Computed values

Ag6Al [R-3] by DFT-PBEsol → second-order elastic constant C$_{33}$ 189.6 GPa, second-order elastic constant C$_{44}$ 25.18 GPa, Voigt-Reuss-Hill Poisson ratio ν$_{VRH}$ 0.391, longitudinal wave speed c$_L$ in a polycrystal 4.012 km/s, transverse sound velocity v$_t$ of the polycrystalline aggregate 1.699 km/s, elastic Debye temperature θ$_D$ 224.9 K